According to HSE06-D3(BJ)//r2SCAN+rVV10, the reaction O-SiH2Me* + NH3 → O-SiHMe(NH2)* + H2 (co-reactant's ligand exchange; following O-H* + SiH3Me → O-SiH2Me* + H2; the grafted Si is bonded to one O of the surface) on α-cristobalite SiO2(101) with 4.9 single silanols per nm² (1.63 nm² cell) (remark: r2SCAN+rVV10 missed its lab check on barriers; a higher saddle may lie on the way) has a forward barrier from the adsorbed state of 1.36 eV, a TS energy relative to isolated reactants of 0.61 eV and a reverse barrier height measured from the adsorbed product state of 1.53 eV.

According to r2SCAN+rVV10, the etch step (*Ge)(*GeH)2GeH + HF(g) + H2O(g) → (*GeH)2GeHF + *GeH + H2O(g) (HF breaking the Ge-Ge back bond, with H2O as the proton's relay) on Ge(110), with one H on each top Ge atom (1.36 nm² cell) (remark: this method missed its lab check on barriers) has a forward barrier from the adsorbed state of 1.69 eV, a TS energy relative to isolated reactants of 0.98 eV, an activation energy of the reverse reaction starting from the adsorbed products of 0.88 eV and an effective barrier (largest energy rise from an earlier to a later state along the pathway, including desorption) of 1.69 eV.

At the RPBE//r2SCAN+rVV10 level, the reaction NH3(g) → NH2* + H* (dissociative adsorption) at two top atoms that face each other across a trough (bare Si and bare Si) on otherwise H-terminated Si(110) (1.25 nm² simulation cell) (remark: r2SCAN+rVV10 missed its lab check on barriers) shows an E_a (relative to the adsorbed state) of 0.17 eV, an E_TS relative to separated reactants of -1.00 eV and an E_a,rev of 0.96 eV.

According to HSE06-D3(BJ)//r2SCAN+rVV10, the reaction NH2* + HCOOH → O2CH* + NH3 (surface group's replacement) on GaN(10-10) with every surface Ga capped by one NH2 and every surface N by one H (computational cell spanning 0.99 nm^2) (remark: not checked against measurements; a barrierless path may exist; a higher saddle may lie on the way; the saddle covers only a later part of the step) has a barrier height relative to the starting point of the path of 0.97 eV and a TS energy relative to isolated reactants of -0.34 eV.

According to HSE06-D3(BJ)//r2SCAN+rVV10 with a CCSD(T) cluster correction, the reaction CH4(g) + H* → CH3* + H2(g) (exchange with a surface group; the two bonds swap partners) at a surface Si atom on 4H-SiC(11-20) with hydrogen surface termination (computational cell spanning 1.07 nm^2) (remark: not checked against measurements) has a forward barrier from the adsorbed state of 3.72 eV, a TS energy relative to isolated reactants of 3.57 eV, a reverse barrier height measured from the adsorbed product state of 3.35 eV and an effective barrier with desorption included (largest climb from any state to a later one along the reaction path) of 3.72 eV.

At the rev-vdW-DF2//r2SCAN+rVV10 level, the ligand transfer F* + Al(CH3)3 → CH3* + AlF(CH3)2, which hands CH3 to a top La atom (originally bonded to 9 F; already with 1 CH3 in place of as many F) on LaF3(0001) surface (in-plane supercell area: 1.33 nm2) (remark: r2SCAN+rVV10 missed its lab check on barriers; a higher saddle may lie on the way; a lower path may exist) shows an activation energy E_a, referenced to the adsorbed state of 1.59 eV, a transition state energy with respect to the separated reactants of 0.38 eV and an activation energy of the reverse reaction, measured from the adsorbed products of 0.35 eV.

According to rev-vdW-DF2//r2SCAN+rVV10, the reaction WF6 → WF5* + F* (dissociative adsorption) on clean Re(0001) (1.05 nm² simulation cell) (remark: r2SCAN+rVV10 missed its lab check on barriers; a barrierless path may exist; a higher saddle may lie on the way; the saddle covers only a later part of the step) has a forward barrier from the beginning of the reaction path of 0.02 eV, an E_TS relative to separated reactants of -0.63 eV and a max(E_j − E_i) over all states i and later states j of the reaction path of 0.02 eV.

According to RPBE//r2SCAN+rVV10, the etch step (*N)SiF3 + HCl(g) → *NH + SiClF3(g) (HCl breaking the last Si-N back bond; once the site has reacted with 2 HF) on β-Si3N4(0001) surface with 6.0 F atoms and 6.0 NH groups per nm² (lateral cell size: 1.50 nm²) (remark: r2SCAN+rVV10 missed its lab check on barriers) has a forward barrier from the adsorbed state of 1.38 eV, a TS energy relative to isolated reactants of 1.41 eV and an activation energy of the reverse reaction starting from the adsorbed products of 2.10 eV.